First-principles data

(100)-oriented zirconium diselenide surface in Pca2_1, film thickness 6.7 Å / rSCAN (remark: doubtful: it includes the strain energy of another functional's geometry) / surface energy σ: 0.81 J m-2
(001)-oriented distrontium cuprate surface in Immm, film thickness 6.4 Å / r2SCAN (remark: doubtful: it includes the strain energy of another functional's geometry) / surface energy σ: 0.72 J m-2
(11-20)-oriented Sn2GeSeTe2 surface in P3m1, film thickness 8.7 Å / PET-OMat-S (machine-learned potential) / surface energy σ: 0.17 J m-2
(11-20)-oriented NbMoCN surface in P3m1, film thickness 4.4 Å / SevenNet-0 (machine-learned potential) / surface energy σ: 1.86 J m-2
SiSe2 in I-42d, (110) surface, 10.6 Å film / PBE / surface energy σ: 0.45 J m-2
hcp Ag in P63/mmc, (0001) surface, 18.8 Å film / MEAM (force field) / surface energy σ: 0.82 J m-2 [experiment: Ag (Fm-3m): mean surface energy 1.14 J/m²]
(010)-oriented InGaAlBSb4 surface in Cm, film thickness 4.3 Å / r2SCAN (remark: doubtful: it includes the strain energy of another functional's geometry) / surface energy σ: 0.34 J m-2
MgZnF4 in Cmmm, (100) surface, 6.7 Å film / PBE / surface energy σ: 0.41 J m-2